PBE0-D3(BJ)//ωB97X-D3(BJ) run on electron-impact fragmentation of ZrOI gas into the cation ZrI⁺ and the atomic anion O⁻ (remark: not checked against measurements) finished: thermochemical threshold energy at 0 K = 12.77 eV
r2SCAN+rVV10 run on chlorinated m-HfO₂(1̄11) with 9.2 Cl/nm², ligand transfer Cl* + BBr3 → Br* + BClBr2, which hands Br to a top Hf atom (originally bonded to 4 O and 3 Cl), 1.31 nm² surface cell (remark: includes the strain of a crowded layer) finished: Bader charge of the reacting Cl atom at the transition state = -0.73 e, Bader charge of the reacting B atom at the transition state = 1.68 e, Bader charge of the reacting Br atom at the transition state = -0.52 e
rev-vdW-DF2 run on CH₂NC adsorbed on the Co/Si-terminated CoSi(100) surface finished: shortest bond from adsorbate C to surface Co = 1.81 Å, shortest bond from adsorbate C to surface Si = 2.02 Å, longest C-N bond length within the adsorbate = 1.43 Å, C-H bond length within the adsorbate = 1.10 Å
r2SCAN + SOC run on Y₃Ag₃Ga₈ (Immm, #71), crystal structure from r²SCAN, cell edges a, b, c in order of increasing length finished: ballistic conductance per area (across the (001) plane) = 0.234 ×10¹⁵ S/m², ballistic conductance per area (across the (100) plane) = 0.252 ×10¹⁵ S/m², ballistic conductance per area (across the (010) plane) = 0.168 ×10¹⁵ S/m², ballistic conductance per area (across the (110) plane) = 0.242 ×10¹⁵ S/m², ballistic conductance per area (across the (101) plane) = 0.248 ×10¹⁵ S/m², ballistic conductance per area (across the (011) plane) = 0.208 ×10¹⁵ S/m²
optB88-vdW//rev-vdW-DF2 run on HMe-amd adsorbed on Sc/Si-terminated ScSi(010) (axes c < a < b), HMe-amd: N,N'-dimethylacetamidine (remark: the same calculation in rev-vdW-DF2 missed its lab check; the program warned about an electronic state) finished: adsorption energy (negative if bound) = -1.81 eV, formation energy (against CH4(g), NH3(g) and H2(g)) = 2.68 eV
B2GP-PLYP-D3(BJ)//ωB97X-D3(BJ) run on the gas-phase dissociative electron attachment e⁻ + Co(NMe2) → Co⁻ + NMe2 (remark: not checked against measurements; a ground state's spin is unsure) finished: thermochemical threshold energy at 0 K = 0.97 eV
DFT-PBEsol run on LaSi2 (I41/amd), La on Si's site paired with one Si vacancy (remark: the same calculation in r2SCAN missed its lab check on diffusion in compounds) finished: migration barrier (in the basal plane) = 2.66 eV, activation energy of diffusion, formation plus migration (in the basal plane, stoichiometric crystal at 300 °C) = 7.24 eV, migration barrier counted from the lowest metastable state on its path (in the basal plane) = 1.80 eV, migration barrier (along c) = 2.66 eV, activation energy of diffusion, formation plus migration (along c, stoichiometric crystal at 300 °C) = 7.24 eV, migration barrier counted from the lowest metastable state on its path (along c) = 1.80 eV
harmonic transition-state theory on optB88-vdW//rev-vdW-DF2 run on cyclo[CH₂CH₂CH₂CH₂CH₂CH₂CH₂CH]* + * → cyclo[CH₂CH₂CH₂CH₂CH₂CH₂CHCH]* + H* over Ru(0001) (remark: the same calculation in rev-vdW-DF2 missed its lab check on barriers) finished: log10 of the forward rate constant in s⁻¹ (200 °C) = 11.3, log10 of the forward rate constant in s⁻¹ (300 °C) = 11.7, log10 of the forward rate constant in s⁻¹ (400 °C) = 11.9, log10 of the backward rate constant in s⁻¹ (300 °C, per site at unit coverages) = 5.6
r2SCAN+rVV10 run on NaCl-type Al₀.₇₅Sc₀.₂₅N with Gd substituting 8.33% of the cations, relaxed lattice parameters and positions (zero stress), one Al₃₂Sc₁₂Gd₄N₄₈ SQS, no configurational averaging (remark: this method missed its lab check) finished: energy relative to the wurtzite phase = 219.8 meV per formula unit
transition-state theory on HSE06-D3(BJ)//r2SCAN+rVV10 with a CCSD(T) cluster correction run on Si(111), with one H on each top Si atom, reaction Si-H* + BCl3 → Si-BCl2* + HCl (ligand exchange on a hydrogen-ended surface), 1.15 nm² cell (remark: not checked against measurements) finished: log10 of the rate of crossing the barrier in s⁻¹ (from the gas at 1 Torr, per free site, 100 °C) = -19.1, log10 of the rate of crossing the barrier in s⁻¹ (from the gas at 1 Torr, per free site, 200 °C) = -14.6, log10 of the rate of crossing the barrier in s⁻¹ (from the gas at 1 Torr, per free site, 300 °C) = -11.7, log10 of the rate of crossing the barrier in s⁻¹ (from the gas at 1 Torr, per free site, 400 °C) = -9.6, log10 of the rate constant of crossing the barrier in s⁻¹ (from the adsorbed state, 100 °C) = -11.9, log10 of the rate constant of crossing the barrier in s⁻¹ (from the adsorbed state, 200 °C) = -6.8
HSE06-D3(BJ)//r2SCAN+rVV10 run on β-Ga₂O₃ (010), clean surface, reaction Ga(CH3COO)3* + 3 H* (on O) → Ga vacancy holding 3 H + Ga(CH3COO)3(g) at a top Ga atom (originally bonded to 3 O), 1.37 nm² surface cell (remark: not checked against measurements; a state may be metastable; the surface is metastable, as it has a lower form) finished: desorption energy of the etch product = 5.09 eV
rev-vdW-DF2 run on one In atom filling a single Mo vacancy 3.1 Å beneath the Si-terminated (112) facet of tetragonal-phase MoSi₂ (remark: metastable, as a structure with a displaced host atom lies lower) finished: height of In above the clean surface's top atoms = -2.72 Å, displacement of In from the lattice site = 0.36 Å, distance from In to the nearest Si = 2.75 Å, distance from In to the nearest Mo = 2.99 Å, Bader charge of In = 0.40 e, largest displacement of a host atom = 1.09 Å
DFT (r2SCAN) run on Σ17 (223)[1-10] symmetric tilt grain boundary in CsCl-type NiAl (remark: not checked against measurements) finished: grain boundary energy = 1.091 J/m², excess volume per area = 0.31 Å
DD-PBE0 on HSE06 geometries run on IGZO (InGaZnO₄) (P2/m, #10), complex of interstitial fluorine and interstitial fluorine, Ga and Zn ordered in rows, charge -1, spin 1/2, about Cs symmetry, nucleus: Zn with 6 O at 2.00 to 2.29 Å, 2.24 Å from the atom with the most spin (remark: this charge is never the stable one) finished: net spin on the atom (in its Voronoi cell) = 0.006 electrons
ωB97M-V//ωB97X-D3(BJ) run on gas-phase dissociation AlMe2(SiH3)⁺ → AlMe(SiH3)⁺ + CH3 (remark: not checked against measurements) finished: dissociation energy at 0 K = 1.24 eV
DFT (r2SCAN) run on amorphous In-Ga-Zn-O (In:Ga:Zn = 1:3:6), Zn atom (bonded to 5 O; 3.70 Å from the defect) at interstitial H (charge -1; as a hydroxyl; nearest metals Zn at 2.4 Å, Zn at 2.4 Å, Zn at 2.6 Å, Zn at 2.7 Å and In at 2.7 Å) (remark: such values missed their lab check; a learned potential made the glass; it may ionize in a larger cell; metals trap two of the electrons, and in HSE06 such forms are almost never as stable as charge +1) finished: quadrupole coupling C_Q of ⁶⁷Zn = 9.4 MHz, field-gradient asymmetry η = 0.86
ωB97M-V//ωB97X-D3(BJ) run on gaseous GaCl2(NC4H8), name: dichloro(pyrrolidino)gallium finished: change in the cation's energy on relaxing from the neutral's geometry = -0.59 eV
rev-vdW-DF2 run on cyclo[CH(SiCl₃)CHCHCHCH]* → Cp(ads) + SiCl₃* on the Si-terminated (111) surface of CoSi₂ (remark: this method missed its lab check) finished: activation barrier from the adsorbed reactant = 1.24 eV, energy of the transition state relative to the gas-phase reactant = 0.47 eV
hybrid DFT (HSE06) run on HfO2 on GaN(0001), O atom (bonded to 1 Ga at 1.83 Å and 1 Hf at 1.94 Å with an angle of 161°; 1.0 Å into the amorphous HfO2 from the interface at the Ga face (0001) of GaN) in a stack (remark: one small model of the interface) finished: intrinsic-atomic-orbital (IAO) charge of O (ground state) = -0.77 e
r2SCAN+rVV10 run on adsorbate-free Si(001)-(2×1) strained biaxially by −1.5% in the surface plane, reaction Ge (second layer) + Si (top layer) → Ge (top layer) + Si (second layer) (direct exchange between the top two layers; the two bonded atoms swap places directly, with no adatom or vacancy to help), 2.29 nm² surface cell (remark: a bare dimer is flat rather than buckled in some state) finished: zero-point correction to the activation barrier = -0.04 eV, zero-point correction to the reaction energy = 0.00 eV
DFT (r2SCAN) run on Ti-doped Σ11 (113)[11̄0] symmetric tilt grain boundary in fcc Ir, 0.86 nm² per solute atom (remark: not checked against measurements) finished: free-surface segregation energy from a substitutional site in bulk Ir (negative if bound) (solute at its most stable site on either fracture surface) = -0.13 eV
r2SCAN + Boltzmann transport with a constant mean free path run on Sc₃OsC₄ (C2/m, #12), r²SCAN geometry, b < c < a setting (remark: this method missed its lab check; may not be converged; the bands' parts of the mean Hall coefficient nearly cancel, so unequal scattering could change even its sign; so anisotropic that a polycrystal's value can lie far from the mean) finished: apparent carrier density from the size of the mean Hall coefficient at 295 K = 7.27 ×10²² cm⁻³, Hall mobility at 295 K per nm of mean free path = 0.334 cm²/(V s)
PBE0-D3(BJ)/SMD//B3LYP-D4 run on acid hydrolysis of the P–O bond in PO(OH)₂-OSi(OH)₃ (a cluster model of phosphosilicate glass) by H₃O⁺ in aqueous solution, with 3 extra explicit water molecules and 1 M etchant, via an associative route (remark: this method missed its lab check; in ωB97M-V/SMD it lies below a neighboring minimum, so is no barrier from that side; probably too high, as the hydronium must stay beside the bond) finished: Gibbs energy of the first transition state relative to the separated reactants (P-O forms and H transfer, 25 °C) = 102.6 kJ/mol
rev-vdW-DF2 run on dissociation of adsorbed AlCl into adsorbed Al and Cl on Mo(321) (remark: this method puts whole depositions too far uphill) finished: reaction energy (each species adsorbed separately) = -0.47 eV
DFT (r2SCAN) run on amorphous In-Ga-Zn-O (In:Ga:Zn = 1:1:2), In atom (bonded to 5 O; to 6 O without the defect; 3.85 Å from the defect) at an O vacancy holding one H (charge -1; as H on metal; the missing O was bonded to 1 In, 1 Ga and 2 Zn; nearest metals Zn at 1.9 Å, Zn at 1.9 Å, In at 2.5 Å, Ga at 2.9 Å and In at 3.4 Å) (remark: such values missed their lab check, which had only other elements; a learned potential made the glass; it may ionize in a larger cell; metals trap two of the electrons, and in HSE06 such forms are almost never as stable as charge +1; includes a lasting rearrangement of the glass) finished: quadrupole coupling C_Q of ¹¹⁵In = -236 MHz, field-gradient asymmetry η = 0.50
transition-state theory on optB88-vdW//r2SCAN+rVV10 run on a-Si₃N₄ surface bearing 4.3 NH₂ groups and 4.3 NH groups per nm², reaction N-H* + Ru(tmm)(CO)3 → N-Ru(CO)3(tmm·H)* (Ru(tmm)(CO)3 = tricarbonyl(trimethylenemethane)ruthenium) at a full inhibitor layer of 2,2,6,6-tetramethyl-3,5-heptanedione (enol) (bound by Hthd + NH2* → C11H19O2* + NH3; 1.7 per nm²), less one molecule per cell,, 1.16 nm² surface unit cell, gas-phase pressure of 10 Pa (remark: not checked against measurements; from a constrained structure, not a true saddle; its edge-sharing tetrahedra may be unusually reactive; one patch of a glass that a learned potential made; the reference layer relaxed to a lower form; the slab has a lower form; the true top may be higher; with estimated vibrations) finished: Arrhenius activation energy of the reaction from the adsorbed state (250 °C) = 1.05 eV, log10 of the rate constant of the reaction from the adsorbed state in s⁻¹ (250 °C) = 3.0, log10 of the reverse rate constant in s⁻¹ (250 °C) = 7.9, log10 of the forward rate per site in s⁻¹, ignoring the reverse reaction (250 °C) = -2.3
optB86b-vdW run on an antiparallel bilayer of HfS2 on H-MoTe2 in AbA CbA stacking, sites lettered from the bottom, anions in capitals, strained to a common lattice (remark: not checked against measurements; rough, as the gap is nearly or fully closed; sensitive to the choice of valence shells) finished: energy relative to AbA BaC stacking = -13.77 meV per unit cell, interlayer spacing between the facing atomic planes = 3.163 Å
rev-vdW-DF2//r2SCAN+rVV10 run on a-SiO₂ with an OH site density of 4.1 sites/nm², inhibitor layer of isopropanol (bound by iPrOH → C3H7O* + H*, opening a bond of the surface), 1.45 nm² supercell (remark: r2SCAN+rVV10 missed its lab check on layers' densities and losses; one more molecule would fit; one patch of a glass that a learned potential made; sensitive to the site; the slab has a lower form; this layer may not form) finished: saturation coverage (until sites run out or further molecules gain over 0.7 eV less than the first) = 1.4 molecules per nm²
transition-state theory on rev-vdW-DF2//r2SCAN+rVV10 run on bare W(110) surface, tetrakis(dimethylamido)hafnium adsorbed on a full inhibitor layer of chlorotrimethylsilane (bound by SiMe3Cl → SiC3H9* + Cl*; 2.0 per nm²), less one molecule per cell,, 1.48 nm² supercell (remark: not checked against measurements; the inhibitors move aside, over an unknown barrier; with estimated vibrations) finished: Arrhenius activation energy of molecular desorption (250 °C) = 2.08 eV, log10 of the rate constant of molecular desorption in s⁻¹ (150 °C) = -1.1, log10 of the rate constant of molecular desorption in s⁻¹ (250 °C) = 3.6, log10 of the rate constant of molecular desorption in s⁻¹ (350 °C) = 6.8
r2SCAN-D4//ωB97X-D3(BJ) run on gas-phase ion-pair formation e⁻ + CF3C≡CF → C3F3⁺ + F⁻ + e⁻, parent molecule: tetrafluoropropyne (remark: not checked against measurements) finished: thermochemical threshold energy at 0 K = 9.50 eV
LAK on r2SCAN geometries run on amorphous In-Ga-Zn-O (In:Ga:Zn = 1:3:2), Ga atom (neighbours O at 1.81, 1.83 and 1.86 Å; nearest metal Zn at 2.82 Å; 1.77 Å from the defect) with the most spin in its sphere at an O vacancy (charge +1; the missing O was bonded to 2 Ga and 1 Zn; nearest metals Ga at 1.8 Å, Ga at 1.8 Å, Zn at 2.1 Å, Ga at 2.9 Å and Zn at 3.5 Å) (remark: a learned potential made the glass; this form is never the stable one in HSE06) finished: net s spin on the atom (in its PAW sphere) = 0.050 electrons, net p spin on the atom (in its PAW sphere) = 0.075 electrons, net d spin on the atom (in its PAW sphere) = 0.009 electrons
transition-state theory on rev-vdW-DF2//r2SCAN+rVV10 run on a-Al₂O₃ with an OH site density of 7.2 sites/nm², MoCl5 adsorbed on a full inhibitor layer of HCOOH (bound by HCOOH + OH* → CHO2* + H2O; 4.5 per nm²), 1.11 nm² surface unit cell, gas-phase pressure of 10 Pa (remark: not checked against measurements; one patch of a glass that a learned potential made; the slab has a lower form; with estimated vibrations) finished: log10 of the equilibrium fractional coverage by the intact molecule, ignoring reactions (400 °C) = -5.8